Simulation summary

r²SCAN run on potassium iron silver fluoride KFeAgF6 (C2), (100)-oriented surface, slab thickness = 5.9 Å finished: calculated bandgap = 1.26 eV
HSE run on MoRu6Al5 intermetallic (Immm), (001)-oriented surface, slab thickness = 6.3 Å finished: calculated bandgap = 0.00 eV
HSE run on calcium gold antimonide CaAuSb (P6_3mc) finished: calculated bandgap = 0.00 eV
GGA-PBEsol run on HfNbIn (I4mm), (110) surface, 12.5 Å film finished: calculated bandgap = 0.00 eV
HSE run on silver bromide Ag3Br5 (C2/m) finished: calculated bandgap = 0.00 eV
HSE run on barium lead hafnium oxide Ba4Pb2HfO8 (I4/mmm) finished: calculated bandgap = 2.68 eV
HSE run on magnesium cadmium sulfide MgCdS2 (Pna2_1) finished: calculated bandgap = 3.33 eV
HSE run on Li2ZnSiS4 (I-4), (100)-oriented surface, slab thickness = 5.5 Å finished: calculated bandgap = 3.86 eV [observed: bulk Li2ZnSiS4 (orthorhombic): band gap = 3.9 eV]
LDA+U run on Cu2O3 (Fdd2) (remark: doubtful: the gap is so narrow that the bands may be crossed or inverted) finished: calculated bandgap = 0.14 eV
HSE run on manganese dioxide (I4/m) (remark: not the ground state) finished: calculated bandgap = 3.05 eV [observed: band gap = 1.3 eV (α)]
r²SCAN run on yttrium iron germanide YFe4Ge2 (P4_2/mnm), (100)-oriented surface, slab thickness = 10.7 Å finished: calculated bandgap = 0.00 eV
r²SCAN run on Ca3Pt4Ga2 intermetallic (C2/m) finished: calculated bandgap = 0.00 eV